Simulation summary

## MgCd₂Zn₄S₇ (Cm, #8), neutral sulfur-site vacancy (site 1 of 7), 28-atom supercell
DFT-HSE06 results
computed widest band gap in the vicinity of the Fermi level: 2.334 eV
computed E_LUMO − E_HOMO: 2.334 eV

## In2Ga2ZnCuO8 (Pm)
DFT-r2SCAN results
formation enthalpy: -1.7 eV/atom

## Ti₄Co₇Ge₆ (Im3̄m, #229), gallium dopant on a cobalt site (6-fold site), substituted fraction x = 1/14
DFT-HSE06 results
substitution energy E_sub: 3.4 eV

## BeY₃CrS₇ (P6₃, #173)
TASK results
remark: not the ground state
maximum site-projected spin moment: 3.267 Bohr magnetons

## TaIr (P4/mmm, #123), (110) facet, 4.0 Å slab
DFT-PBEsol results
WF: 4.5 eV

## Si₃C₄ (Imm2, #44)
DFT-r2SCAN results
electronic DOS in a window of about ±0.4 eV centered on the Fermi energy: 0.104 states/eV per atom

## MgHg₄Te₅ (R3m, #160), (010) facet, 4.6 Å slab
HISS results
computed band gap: 2.4 eV

## PtNiCuAl₃ (P3m1, #156), neutral aluminum-site vacancy (next to 6 Al, 3 Cu, 2 Ni and 3 Pt), 36-atom supercell
DFT-PBEsol results
electronic DOS in a window of about ±0.4 eV centered on the Fermi energy: 0.257 states/eV per atom

## HfTa₅Mo₄ (P4/mmm, #123), (110) facet, 4.5 Å slab
DFT-HSE06 results
WF: 4.5 eV

## PdNi₂Al₃ (P4/mmm, #123), (110) facet, 6.2 Å slab
DFT-PBEsol results
electronic DOS in a window of about ±0.2 eV centered on the Fermi energy: 0.470 states/eV per atom

## ZnMoF₆ (C2/m, #12)
HLE17 results
magnetization M: 0.2 μB/atom

## Hf5PtZn4 (P4/mmm), Hg substituting for Zn (next to 8 Hf, 1 Pt and 5 Zn), 1 in 16
DFT-r2SCAN results
lattice constant a: 3.339 Å
c lattice constant: 16.11 Å
average distance from the dopant site to its 14 nearest neighbors: 3.096 Å
change in cell volume per atom: 0.996 %

## Zr₆Pb₂O (P4/mnc, #128)
DFT-PBEsol results
electronic DOS in a window of about ±0.4 eV centered on the Fermi energy: 0.736 states/eV per atom

## Sc2MnGe2 (P4/mbm)
PET-OMat-S (machine-learned potential) results
remark: not the ground state
stiffness matrix element C44: 82.00 GPa
ν_H: 0.192
polycrystalline longitudinal sound velocity: 5.571 km s⁻¹
isotropic aggregate V_S: 3.441 km s⁻¹
Debye temperature from elastic constants: 434.4 K

## Na₃CuHg₂Ge₂S₈ (C2, #5)
B3LYP results
computed band gap: 2.0 eV

## δ-WN, cobalt dopant on a tungsten site, substituted fraction x = 1/18
PET-OMat-S (machine-learned potential) results
substitution energy E_sub: -0.6 eV

## WMoC (P3̄m1, #164), (101̄0) facet, 5.3 Å slab
r²SCAN+SOC results
specific surface energy: 3.0 J m⁻²

## NbMo₈ (I4/mmm, #139)
DFT-r2SCAN results
lattice constant a: 9.501 Å
c lattice constant: 3.164 Å
D_calc: 10.01 g/cm³
mean nearest-neighbour distance: 2.716 Å
minimum distance between any two atoms: 2.691 Å

## La₂Cu₂AsP (C2/m, #12)
DFT-r2SCAN results
formation enthalpy: -1.1 eV/atom

## FrPbCO₃F (P6̄m2, #187), (112̄0) facet, 8.1 Å slab
PET-MAD-S 1.6 (machine-learned potential) results
remark: doubtful: the cells may differ in a second way, such as a distortion that only some of them made, so their differences needn't come from the stated change
specific surface energy: 0.3 J m⁻²

## Pd₃Se₄ (R3̄m, #166), neutral selenium-site vacancy (site 2 of 2), palladium-rich, 28 atoms/cell
rVV10 results
defect formation enthalpy ΔH_f: 0.9 eV

## SnTe₅ (P2/m, #10), (100) facet, 16.4 Å slab
DFT (LDA) results
electronic DOS in a window of about ±0.2 eV centered on the Fermi energy: 0.756 states/eV per atom

## monoclinic Cu₂SiS₃ (Cc, #9)
MACE-MPA-0 (machine-learned potential) results
formation enthalpy: -0.4 eV/atom

## rhombohedral B₁₃C₂, indium dopant on a boron site (next to 2 C), substituted fraction x = 1/26
WC results
electronic DOS in a window of about ±0.4 eV centered on the Fermi energy: 0.122 states/eV per atom

## Al4Zr4Te3Se (I4mm)
DFT-r2SCAN results
electronic DOS in a window of about ±0.4 eV centered on the Fermi energy: 0.650 states/eV per atom
enthalpy of mixing ΔH_mix from the P4/nmm end members AlZrTe and AlZrSe: 11.49 meV/atom

## Ba₂V₃O₉ (P2₁, #4), titanium dopant on a vanadium site (site 3 of 3), substituted fraction x = 1/6
HISS results
computed widest band gap in the vicinity of the Fermi level: 4.654 eV
computed E_LUMO − E_HOMO: 4.654 eV
net spin magnetisation per cell: 1 Bohr magnetons
maximum site-projected spin moment: 0.795 Bohr magnetons

## Zn₄AlIn₃N₄O₄ (P1, #1)
DFT-r2SCAN results
mean interatomic distance between indium and its 4 nearest neighbouring atoms: 2.130 Å

## Sc₈C₃Se₃O (R3̄m, #166), boron dopant on a carbon site, substituted fraction x = 1/6
r²SCAN+SOC results
electronic DOS in a window of about ±0.4 eV centered on the Fermi energy: 0.350 states/eV per atom

## MgAl₂Se₄ (I4̄, #82), neutral magnesium-site vacancy, 35-atom supercell
DD-r²SCANH results
computed widest band gap in the vicinity of the Fermi level: 3.068 eV
computed E_LUMO − E_HOMO: 0.000 eV
net spin magnetisation per cell: 2 Bohr magnetons
maximum site-projected spin moment: 0.269 Bohr magnetons

## HfTa5N6 (P-3m1), P substituting for N (site 3 of 3), 1 in 24
DFT-r2SCAN results
substitution energy E_sub: 2.3 eV

## Hf₄TiCrC₄ (C2/m, #12), neutral carbon-site vacancy (next to 1 Cr, 3 Hf and 2 Ti), 30-atom supercell, elemental reference states
AM05 results
remark: doubtful: it includes the strain energy of another functional's geometry
defect formation enthalpy ΔH_f: 2.1 eV

## Cr (Pm3̄n, #223)
DFT-r2SCAN results
electronic DOS in a window of about ±0.4 eV centered on the Fermi energy: 0.706 states/eV per atom